DFT results

- Mg3N2 in Ia-3: DFT (r2SCAN) magnetic moment 0.00 μB per atom
- Ba7Nb6O21 in R-3m: r2SCAN+rVV10 formation energy -3.25 eV per atom